Computed values

| formula | symmetry | case | theory | remark | ionization energy [eV] | measured |
|---|---|---|---|---|---|---|
| Na5Cl3Br2 | C2/m | (100) surface, 9.1 Å film | DFT-r2SCAN | - | 6.70 | - |
| Mg₂CdO₃ | Immm, no. 71 | (0 1 0)-oriented surface, film 8.9 angstroms in thickness | rVV10 | - | 5.19 | - |
| wurtzite AlP | - | (101̄0)-oriented surface, film 13.4 angstroms in thickness | AM05 | - | 5.53 | - |
| cubic ScN | - | (1 1 0)-oriented surface, film 9.6 angstroms in thickness | optB88-vdW | - | 3.74 | - |
| rock-salt CaSe | Fm-3m | (110) surface, 8.3 Å film | PBE0@PBE | - | 5.45 | - |
| alpha-quartz SiO2 | P3221 | (0001) surface, 9.1 Å film | DFT-r2SCAN | - | 8.71 | SiO2 (amorphous): ionisation energy 9.4 eV |
| ordered ZnS₀.₅Te₀.₅ | R3m, no. 160 | (112̄0)-oriented surface, film 4.0 angstroms in thickness | DFT (LDA) | - | 5.97 | - |
| CdSb | Pbca, no. 61 | (1 0 0)-oriented surface, film 12.8 angstroms in thickness | DFT (LDA) | - | 4.82 | - |
| ScPdSb | - | (110) film, about 9 Å thick (on the ordered crystal's own axes) | DFT-PBE | - | 3.79 | - |
| Mo3S5Se | Cm | sheet, 1 layer | DFT (LDA) | doubtful | 6.24 | - |
| Al₃As₂Sb | P3m1, no. 156 | (112̄0)-oriented surface, film 8.3 angstroms in thickness | DFT-PBE | - | 5.10 | - |
| Sb₂Se₂Te | R3̄m, no. 166 | 2D form, thickness of 3 layers | HSEsol | - | 5.34 | - |